DFT results

| Compound | Symmetry | Functional | Result |
|---|---|---|---|
| KCaMoF6 | P-31c | r2SCAN+U | spontaneous magnetization 0.22 T |
| YIr2Al2 | P4/nmm | DFT (r2SCAN) | bare plasma frequency ω_pl 4.12 eV; r.m.s. Fermi speed 5.36 ×10⁵ m/s; resistivity–mean free path product (ρλ) 16.0 ×10⁻¹⁶ Ω m²; lowest plasma frequency ω_p 3.67 eV; Drude plasma energy (maximum over directions) 4.33 eV; product of bulk resistivity and mean free path (ρ_0λ) along the optimal axis 14.0 ×10⁻¹⁶ Ω m² |
| Sr2Ag3Al4Si | #115 | DFT (r2SCAN) | bare plasma frequency ω_pl 4.78 eV; r.m.s. Fermi speed 6.68 ×10⁵ m/s; resistivity–mean free path product (ρλ) 15.2 ×10⁻¹⁶ Ω m²; lowest plasma frequency ω_p 3.36 eV; Drude plasma energy (maximum over directions) 5.35 eV; product of bulk resistivity and mean free path (ρ_0λ) along the optimal axis 12.3 ×10⁻¹⁶ Ω m² |
| YCuSeS | #156 | r2SCAN shifted to the HSE06 gap | n_o(589 nm) 3.02; real part of the refractive index for E ∥ c at 589 nm 2.99 |
| C5H13ClN2O2S | #11 | r2SCAN+rVV10 shifted to the HSE06 gap | long-wavelength refractive index 1.64; high-frequency dielectric constant 2.68; refractive index n (λ = 589 nm) 1.65; birefringence in the long-wavelength limit 0.021; birefringence at a wavelength of 589 nm 0.022; reciprocal dispersive power 63 |
| ZnAs2F8 | #15 | r2SCAN+rVV10 | in-plane electron effective mass 0.85 m_e; electron effective mass for density of states calculations 1.7 m_e; electron effective density of states (Nc) at 300 K 5.8e+19 cm^-3; gap to the next-higher conduction band 0.41 eV; effective mass of a hole (m*_h) 6.9 m_e; in-plane hole mass 5.3 m_e |
| Y6AsTe5 | #12 | r2SCAN+rVV10 | intensity reflection coefficient at 450 nm 18 %; intensity reflection coefficient at 550 nm 16 %; intensity reflection coefficient at 633 nm 27 %; intensity reflection coefficient at 650 nm 30 % |
| Y8P3NS4 | #166 | DFT (r2SCAN) | resistivity–mean free path product along the worst axis 27.9 ×10⁻¹⁶ Ω m² |
| UPuFeRu | #216 | DFT (r2SCAN) | average Bader charge of U 0.64 e; average Bader charge of Pu 0.27 e; average Bader charge of Fe -0.01 e; average Bader charge of Ru -0.90 e |
| RbAlF4 (rubidium tetrafluoroaluminate) | #140 | DFT (r2SCAN) | average Bader charge of Rb 0.92 e; average Bader charge of Al 2.64 e; average Bader charge of F -0.89 e |
| RbBiCuCl6 | #5 | r2SCAN+rVV10 | electron effective mass for density of states calculations 3.9 m_e; electron effective density of states (Nc) at 300 K 1.9e+20 cm^-3; splitting between the lowest CB and the next like-spin CB 2.98 eV; absolute energy difference between the majority- and minority-spin conduction band edges 3.01 eV; effective mass of a hole (m*_h) 9.6 m_e; valence band DOS mass 7.0 m_e |
| PdRhSe3 | #148 | DFT (r2SCAN) | average Bader charge of Pd 0.29 e; average Bader charge of Rh 0.32 e; average Bader charge of Se -0.20 e |